DFT results

compound, symmetry, system, method, remark, result
TaN, "P-62m, #189", "interstitial F diffusion, on the way F takes a site of N and pushes that atom out, in the fastest direction, nearly isotropic", RPBE + harmonic transition-state theory on rescaled r2SCAN geometries and vibrations, not checked against measurements; a lower path may have been missed, "log10 diffusivity (m²/s, T = 100 °C) -60.5; log10 diffusivity (m²/s, T = 400 °C) -36.0; log10 diffusivity (m²/s, T = 800 °C) -24.7; activation energy for diffusion from the Arrhenius slope at 400 °C 4.07 eV; common logarithm of the diffusion frequency factor D₀ in m²/s at 400 °C -5.6"
WC, "P-6m2, #187", "interstitial O diffusion, in the slowest direction, nearly isotropic", PBEsol + harmonic transition-state theory on rescaled r2SCAN geometries and vibrations, "not checked against measurements; a lower path may have been missed; most of the impurity would be trapped at vacancies, so a measured diffusivity would be lower", "log10 diffusivity (m²/s, T = 100 °C) -43.0; log10 diffusivity (m²/s, T = 400 °C) -26.3; log10 diffusivity (m²/s, T = 800 °C) -18.6; activation energy for diffusion from the Arrhenius slope at 400 °C 2.78 eV; common logarithm of the diffusion frequency factor D₀ in m²/s at 400 °C -5.5"
Ta, "P4_2/mnm, #136", "interstitial H diffusion, no tunneling, in the fastest direction, nearly isotropic", r2SCAN + harmonic transition-state theory, this method missed its lab check on activation energies, "log10 diffusivity (m²/s, T = 100 °C) -12.7; log10 diffusivity (m²/s, T = 400 °C) -9.7; log10 diffusivity (m²/s, T = 800 °C) -8.4; activation energy for diffusion from the Arrhenius slope at 400 °C 0.48 eV; common logarithm of the diffusion frequency factor D₀ in m²/s at 400 °C -6.1"
added boron atom in amorphous WSi2, -, "mean over cells, no tunneling", RPBE + harmonic transition-state theory on rescaled r2SCAN geometries and vibrations, "not checked against measurements; a site's energy may be too low, if the glass itself settled; the glass itself settled at a site, which makes this unsure; a most stable site has a host atom moved to another place, and a lower one may have been missed; for H in metallic glasses such barriers are mostly above the measured ones; a learned potential made the glass; may be off by several orders of magnitude", base-10 logarithm of the diffusivity in m²/s at 25 °C -37.2; base-10 logarithm of the diffusivity in m²/s at 100 °C -31.1; base-10 logarithm of the diffusivity in m²/s at 400 °C -20.2
TiSi2, Cmcm, "S migration by the interstitial mechanism, on the way S takes a site of Si and pushes that atom out, in the slowest direction, along [010]", RPBE + harmonic transition-state theory on rescaled r2SCAN geometries and vibrations, "not checked against measurements; an unconverged hop may be higher; most of the impurity would be trapped at vacancies, so a measured diffusivity would be lower", "log10 diffusivity (m²/s, T = 100 °C) -22.7; log10 diffusivity (m²/s, T = 400 °C) -15.6; log10 diffusivity (m²/s, T = 800 °C) -12.2; activation energy for diffusion from the Arrhenius slope at 400 °C 1.19 eV; common logarithm of the diffusion frequency factor D₀ in m²/s at 400 °C -6.7"
added carbon atom in amorphous Ru70Ta30, -, "mean over cells, no tunneling", PBEsol + harmonic transition-state theory on rescaled r2SCAN geometries and vibrations, not checked against measurements; for H in metallic glasses such barriers are mostly above the measured ones; a learned potential made the glass; may be off by several orders of magnitude, base-10 logarithm of the diffusivity in m²/s at 25 °C -28.4; base-10 logarithm of the diffusivity in m²/s at 100 °C -24.0; base-10 logarithm of the diffusivity in m²/s at 400 °C -16.2
Ti2N, "P4_2/mnm, #136", "interstitial S diffusion, at rest S takes a site of N and pushes that atom out, in the slowest direction, within the (001) plane", RPBE + harmonic transition-state theory on rescaled r2SCAN geometries and vibrations, "not checked against measurements; the lowest interstitial has a host atom off its site, which may take a high barrier to reach; in the undisturbed crystal it would dissolve less, bind to vacancies more strongly and perhaps move faster; one saddle of the network is mostly a move of host atoms, with an assumed prefactor; reaching this path from the most stable site may cost more", "log10 diffusivity (m²/s, T = 100 °C) -42.0; log10 diffusivity (m²/s, T = 400 °C) -26.3; log10 diffusivity (m²/s, T = 800 °C) -19.1; activation energy for diffusion from the Arrhenius slope at 400 °C 2.60 eV; common logarithm of the diffusion frequency factor D₀ in m²/s at 400 °C -6.9"
MoSi2, "I4/mmm, #139", "interstitial F diffusion, in the fastest direction, within the (001) plane", r2SCAN + harmonic transition-state theory, "not checked against measurements; most of the impurity would be trapped at vacancies, so a measured diffusivity would be lower", "log10 diffusivity (m²/s, T = 100 °C) -13.9; log10 diffusivity (m²/s, T = 400 °C) -10.6; log10 diffusivity (m²/s, T = 800 °C) -9.1; activation energy for diffusion from the Arrhenius slope at 400 °C 0.55 eV; common logarithm of the diffusion frequency factor D₀ in m²/s at 400 °C -6.5"
ZrN, Fm-3m, "Br migration by the interstitial mechanism, at rest Br takes a site of N and pushes that atom out", RPBE + harmonic transition-state theory on rescaled r2SCAN geometries and vibrations, "not checked against measurements; the small cell strains the interstitial, raising its energy; the small cell strains the saddle, raising its energy; most of the impurity would be trapped at vacancies, so a measured diffusivity would be lower", "log10 diffusivity (m²/s, T = 100 °C) -40.6; log10 diffusivity (m²/s, T = 400 °C) -25.7; log10 diffusivity (m²/s, T = 800 °C) -18.8; activation energy for diffusion from the Arrhenius slope at 400 °C 2.47 eV; common logarithm of the diffusion frequency factor D₀ in m²/s at 400 °C -7.2"
WSi2, "I4/mmm, #139", "interstitial Cl diffusion, in the slowest direction, along [001]", PBEsol + harmonic transition-state theory on rescaled r2SCAN geometries and vibrations, "not checked against measurements; most of the impurity would be trapped at vacancies, so a measured diffusivity would be lower", "log10 diffusivity (m²/s, T = 100 °C) -32.5; log10 diffusivity (m²/s, T = 400 °C) -20.4; log10 diffusivity (m²/s, T = 800 °C) -14.7; activation energy for diffusion from the Arrhenius slope at 400 °C 2.01 eV; common logarithm of the diffusion frequency factor D₀ in m²/s at 400 °C -5.3"
Ru2Al3, I4/mmm, "Br migration by the interstitial mechanism, in the fastest direction, within the (001) plane", RPBE + harmonic transition-state theory on rescaled r2SCAN geometries and vibrations, "not checked against measurements; the small cell strains the interstitial, raising its energy; the small cell strains the saddle, raising its energy; most of the impurity would be trapped at vacancies, so a measured diffusivity would be lower; reaching this path from the most stable site may cost more", "log10 diffusivity (m²/s, T = 100 °C) -32.0; log10 diffusivity (m²/s, T = 400 °C) -20.4; log10 diffusivity (m²/s, T = 800 °C) -15.1; activation energy for diffusion from the Arrhenius slope at 400 °C 1.92 eV; common logarithm of the diffusion frequency factor D₀ in m²/s at 400 °C -6.1"
NiSi2, "Fm-3m, #225", interstitial C diffusion, r2SCAN + harmonic transition-state theory, "not checked against measurements; most of the impurity would be trapped at vacancies, so a measured diffusivity would be lower", "log10 diffusivity (m²/s, T = 100 °C) -13.8; log10 diffusivity (m²/s, T = 400 °C) -10.6; log10 diffusivity (m²/s, T = 800 °C) -9.2; activation energy for diffusion from the Arrhenius slope at 400 °C 0.52 eV; common logarithm of the diffusion frequency factor D₀ in m²/s at 400 °C -6.7"